{"compound": "epsilon-indium sulfide", "method": "r2SCAN meta-GGA", "bulk over shear modulus": 3.01, "longitudinal sound speed [km/s]": 4.97, "transverse sound speed [km/s]": 2.38, "mean sound speed [km/s]": 2.68, "Debye temperature [K]": 283, "minimum lattice thermal conductivity [W/(m K)]": 0.68}
{"compound": "BaGaIO6", "space_group": "P312", "method": "r2SCAN meta-GGA", "bulk over shear modulus": 2.24, "longitudinal sound speed [km/s]": 5.42, "transverse sound speed [km/s]": 2.87, "mean sound speed [km/s]": 3.20, "Debye temperature [K]": 387, "minimum lattice thermal conductivity [W/(m K)]": 1.0}
{"compound": "Ti4FeCo", "space_group": "Cmmm", "method": "r2SCAN meta-GGA", "remark": "metallic, and in good metals electrons carry most of the heat", "bulk over shear modulus": 1.86, "longitudinal sound speed [km/s]": 6.26, "transverse sound speed [km/s]": 3.50, "mean sound speed [km/s]": 3.90, "Debye temperature [K]": 477, "minimum lattice thermal conductivity [W/(m K)]": 1.2}
{"compound": "Cr21Fe2C6", "space_group": "Fm-3m", "method": "r2SCAN meta-GGA", "remark": "metallic, and in good metals electrons carry most of the heat", "bulk over shear modulus": 1.69, "longitudinal sound speed [km/s]": 7.67, "transverse sound speed [km/s]": 4.41, "mean sound speed [km/s]": 4.90, "Debye temperature [K]": 673, "minimum lattice thermal conductivity [W/(m K)]": 2.0}
{"compound": "Fe17O18", "space_group": "P-1", "method": "r2SCAN+U", "bulk over shear modulus": 2.57, "longitudinal sound speed [km/s]": 6.66, "transverse sound speed [km/s]": 3.37, "mean sound speed [km/s]": 3.78, "Debye temperature [K]": 516, "minimum lattice thermal conductivity [W/(m K)]": 1.6}
{"compound": "Sc2NTe", "space_group": "R-3m", "method": "r2SCAN meta-GGA", "remark": "metallic, and in good metals electrons carry most of the heat", "bulk over shear modulus": 1.66, "longitudinal sound speed [km/s]": 6.12, "transverse sound speed [km/s]": 3.54, "mean sound speed [km/s]": 3.93, "Debye temperature [K]": 452, "minimum lattice thermal conductivity [W/(m K)]": 1.1}
{"compound": "V(SeO3)2", "space_group": "P2_1/c", "method": "r2SCAN+U", "bulk over shear modulus": 1.45, "longitudinal sound speed [km/s]": 4.04, "transverse sound speed [km/s]": 2.42, "mean sound speed [km/s]": 2.68, "Debye temperature [K]": 324, "minimum lattice thermal conductivity [W/(m K)]": 0.81}
{"compound": "Y3Co7Ga2", "space_group": "R-3m", "method": "r2SCAN meta-GGA", "remark": "metallic, and in good metals electrons carry most of the heat", "bulk over shear modulus": 2.37, "longitudinal sound speed [km/s]": 4.99, "transverse sound speed [km/s]": 2.59, "mean sound speed [km/s]": 2.90, "Debye temperature [K]": 349, "minimum lattice thermal conductivity [W/(m K)]": 0.92}
{"compound": "WFe4Pt5", "space_group": "P4/mmm", "method": "r2SCAN meta-GGA", "remark": "metallic, and in good metals electrons carry most of the heat", "bulk over shear modulus": 2.20, "longitudinal sound speed [km/s]": 4.79, "transverse sound speed [km/s]": 2.55, "mean sound speed [km/s]": 2.85, "Debye temperature [K]": 350, "minimum lattice thermal conductivity [W/(m K)]": 0.94}
{"compound": "orthorhombic SiSe2", "space_group": "Ibam", "method": "r2SCAN+rVV10", "bulk over shear modulus": 2.24, "longitudinal sound speed [km/s]": 2.55, "transverse sound speed [km/s]": 1.35, "mean sound speed [km/s]": 1.51, "Debye temperature [K]": 148, "minimum lattice thermal conductivity [W/(m K)]": 0.32}
{"compound": "Mo2NiPt", "space_group": "Pmmn", "method": "r2SCAN meta-GGA", "remark": "metallic, and in good metals electrons carry most of the heat", "bulk over shear modulus": 2.61, "longitudinal sound speed [km/s]": 5.64, "transverse sound speed [km/s]": 2.84, "mean sound speed [km/s]": 3.18, "Debye temperature [K]": 392, "minimum lattice thermal conductivity [W/(m K)]": 1.1}
{"compound": "V5W4Rh", "space_group": "P4/mmm", "method": "r2SCAN meta-GGA", "remark": "metallic, and in good metals electrons carry most of the heat", "bulk over shear modulus": 3.52, "longitudinal sound speed [km/s]": 5.28, "transverse sound speed [km/s]": 2.40, "mean sound speed [km/s]": 2.70, "Debye temperature [K]": 332, "minimum lattice thermal conductivity [W/(m K)]": 0.95}